AuIn₂SnBi(112̄0) in P3m1, No. 156, 6.8 Å film; DFT (LDA); workfunction 4.15 eV
Sc₃BiTe₂(110) in I4/mmm, No. 139, 11.7 Å film; HSEsol; workfunction 3.52 eV
RuNi₄(001) in Immm, No. 71, 18.6 Å film; r2SCAN-L; workfunction 4.21 eV
Zr3TaS8 in R-3m, sheet, 2 layers; r2SCAN+D3(BJ)-ATM; workfunction 5.34 eV
Mn₆Co₅Pt(001) in Immm, No. 71, 6.1 Å film; DFT-HSE06; workfunction 4.00 eV
HfZrS₂Te₂, two-dimensional (2D) nanosheet; DFT-r2SCAN; workfunction 5.04 eV
Fe₅WSi₄(110) in P4/mmm, No. 123, 7.7 Å film; DFT-HSE06; workfunction 4.74 eV
InSn₃Se₄(110) in P4/mmm, No. 123, 8.9 Å film; DFT-r2SCAN; workfunction 4.23 eV
YAu4 in C2/m, (100) surface, 10.0 Å film; HISS; workfunction 4.51 eV
Zr₂TiGe₂(101) in P4/mbm, No. 127, 11.6 Å film; DFT-r2SCAN; workfunction 3.71 eV
Sc₃RuRh₂Ga₃(101̄0) in P6̄2m, No. 189, 6.3 Å film; DFT-HSE06; workfunction 3.73 eV
HfAg(001) in P4/nmm, No. 129, 19.6 Å film; DFT (LDA); workfunction 4.37 eV
Zr3FeN in Cmcm, (110) surface, 6.2 Å film; r2SCAN+rVV10; workfunction 2.97 eV
TaPd₃, (101̄0)-oriented film, about 14 Å thick ({10-10} on the underlying hexagonal axes), with Au for the outermost Pd; DFT-PBEsol; workfunction 4.99 eV
Au₈AgIn₂(001) in Immm, No. 71, 5.9 Å film; WC; workfunction 4.61 eV
IrO2, (100) film, about 9 Å thick; DFT-PBEsol; workfunction 6.30 eV
CaTiIr₂Ge(100) in I4̄m2, No. 119, 8.1 Å film; DFT (LDA); workfunction 3.98 eV
IrNi₅(010) in Amm2, No. 38, 7.6 Å film; DFT-PBEsol; workfunction 4.76 eV
Sr₈Ag(100) in I4/mmm, No. 139, 13.7 Å film; r2SCAN+SOC; workfunction 2.58 eV
ZrNbNiP(010) in P2₁/m, No. 11, 3.6 Å film; DFT (LDA); workfunction 3.73 eV
BaAl₂Si₂(101) in I4/mmm, No. 139, 8.0 Å film; DFT-PBEsol; workfunction 4.13 eV
Ta₅W(101) in P4/mmm, No. 123, 12.4 Å film; vdW-DF3-opt1; workfunction 4.03 eV
Pd₆Au₂Ag(100) in C2/m, No. 12, 8.4 Å film; TM; workfunction 4.96 eV
NbMn₂S₆, oxygen replacing sulfur (next to 1 Mn and 2 Nb) in a sheet, 1 in 18; DFT-PBEsol (remark: doubtful: the cells may be in different spin or electronic states, so their differences needn't come from the stated change); workfunction 5.62 eV